Calculated properties

Q: What does optB88-vdW give for the Lu_{Ca} defect in CaWO4 [C2/c] (1 of 4 replaced)?
A: The net spin moment of the cell is 1 μB.

Q: What does DFT-PBEsol give for a (11-20)-oriented RbFeO6I surface [P312] (d_slab = 10.1 Å)?
A: The electron affinity is 6.03 eV.

Task: estimate the DFT-r2SCAN result for the Li_{Fe} defect in L21 Co2FeSi (1 of 8 replaced).
Answer: lattice constant a 5.574 Å, mean distance from the doped site to its 8 nearest neighbours 2.450 Å and change in volume per atom -1.287 %

Q: What does PET-MAD-S 1.6+D3(BJ) (machine-learned potential) give for Zr4N4AtI3 [Fmm2]?
A: The energy of formation is -1.75 eV per atom.

Task: estimate the DFT-HSE06 result for Pd substituting for Pt in MgPt2Zn2Ga2 [R-3m] (1 in 8).
Answer: substitution energy 0.41 eV

Task: estimate the DFT-HSE06 result for U2PtC2 [I4/mmm].
Answer: density of states within about 0.2 eV of the Fermi level 0.540 states/eV per atom, spin polarisation near the Fermi level 56.57 % and largest spin moment on one atom 1.404 μB

Task: estimate the DFT-HSE06 result for a (101)-oriented La2PdGa10 surface [I4/mmm] (d_slab = 12.9 Å) (remark: doubtful: it includes the strain energy of another functional's geometry).
Answer: surface energy 0.87 J/m²

Q: What does PET-OMat-S (machine-learned potential) give for the neutral V_{S} defect in PdNi2S4 [I41/amd] (28 atoms per supercell, pure elements as reference)?
A: The defect formation energy is 1.26 eV.

Q: What does r2SCAN+rVV10 give for the Ta_{Ti} defect in TiMoSTe3 [P3m1] (1 of 4 replaced)?
A: The lattice constant a is 3.536 Å, the lattice constant c is 13.67 Å, the mean distance from the doped site to its 3 nearest neighbours is 2.433 Å and the change in volume per atom is -0.084 %.

Task: estimate the DFT-HSE06 result for GaScInN3 [Cc].
Answer: energy of mixing from GaIn2N3 and GaSc2N3 in the Imm2 structure -6.187 meV/atom

Q: What does TM give for Cd2HgSeTe2 [Cmc21]?
A: The mean electron mass is 0.04 electron masses.

Task: estimate the DFT-HSE06 result for the Pd_{Y} defect (8-fold site) in Mn5Si3-type Y5Si3 (dopant: Pd, 10%).
Answer: density of states within about 0.4 eV of the Fermi level 0.400 states/eV per atom